{"formula": "Ru (0001), bare", "case": "reaction HfCp(NMe2)3 → Hf(C5H5)(NMe2)2* + NMe2* (HfCp(NMe2)3 = (cyclopentadienyl)tris(dimethylamido)hafnium) at a full inhibitor layer of C6H6 (bound by C6H6 → C6H6*; 2.5 per nm²), 1.57 nm² cell", "xc": "r2SCAN+rVV10", "remark": "includes a rearrangement of the surface; the inhibitors move aside, over an unknown barrier", "Bader charge of the reacting Ru atom at the transition state [e]": 0.21, "Bader charge of the reacting Hf atom at the transition state [e]": 2.27, "Bader charge of the reacting N atom at the transition state [e]": -1.11}